* tungsten(IV) sulfide, two-dimensional crystal, +0.8% in-plane uniaxial strain perpendicular to the shortest lattice vector: Stillinger-Weber (force field) energy relative to the unstrained cell 0.696 meV/atom, uniaxial stress, positive in tension 0.981 N/m
* Co<sub>2</sub>NiSi<sub>6</sub> (space group P-3m1): PET-OMat-S (machine-learned potential) volume 12.9 Å³/atom
* ordered Mg<sub>0.25</sub>Zn<sub>0.75</sub>Se<sub>0.5</sub>Te<sub>0.5</sub> (space group P3m1), ε<sub>biax</sub> = +2.4% in the (0001) plane, all other strains zero: DFT-HSE06 calculated smallest direct gap 1.621 eV
* TaSe2 (space group Pa-3): PBE+D3(BJ) density of states within about 0.4 eV of the Fermi level 0.979 states/eV per atom, shear modulus (Hill average) 34.52 GPa, Young's modulus (Hill average) 94.07 GPa, energy relative to the trigonal prismatic (2H) structure 458.8 meV/atom, Poisson's ratio (Hill average) 0.362, longitudinal speed of sound in a polycrystal 4.243 km/s